DFT results

## tetragonal HfNbAu in P4/nmm, V_Nb[0], 24-atom cell, chemical potentials of the pure elements
TM results
remark: doubtful: it includes the strain energy of another functional's geometry
energy of formation: 3.20 eV

## orthorhombic Y4As3Sb in Cmmm, V_Y[0] (next to 4 As and 2 Sb), 32-atom cell, chemical potentials of the pure elements
DFT (PBEsol) results
energy of formation: 5.59 eV

## orthorhombic ScPtZn in Cmcm, Zn_i[0], 36-atom cell, chemical potentials of the pure elements
hybrid DFT (HSE06) results
remark: doubtful: it includes the strain energy of another functional's geometry
energy of formation: 1.60 eV

## trigonal Ta3MoSi2C6 in P3m1, V_Ta[0] (site 1 of 3), 48-atom cell, chemical potentials of the pure elements
hybrid DFT (HSE06) results
remark: doubtful: it includes the strain energy of another functional's geometry
energy of formation: 4.74 eV

## tetragonal NbW3 in P4_2/mmc, V_W[0] (12-fold site), 32-atom supercell, Nb-rich conditions
hybrid DFT (HSE06) results
remark: doubtful: it includes the strain energy of another functional's geometry
energy of formation: 4.00 eV

## hexagonal In2AlN3 in P6_3mc, Al_In[0] (site 1 of 2), 48-atom cell, chemical potentials of the pure elements
SCAN+rVV10 results
remark: doubtful: it includes the strain energy of another functional's geometry
energy of formation: -3.13 eV

## Ga4Al4N7P in Cm, neutral N vacancy (site 4 of 7), 32-atom cell, from the pure elements
DFT (r2SCAN) results
energy of formation: 4.02 eV

## cubic TiFeTe in F-43m, Te_Ti[0], 48-atom cell, chemical potentials of the pure elements
r2SCAN+rVV10 results
energy of formation: 3.68 eV